{"formula": "Sc3Ge7 (1 5 1) surface", "sg": "#65", "xc": "r²SCAN+rVV10", "WF [eV]": 4.27}
{"formula": "Lu2MnCo2", "sg": "#71", "xc": "DFT-r2SCAN", "magnetic moment [μB per atom]": 0.00}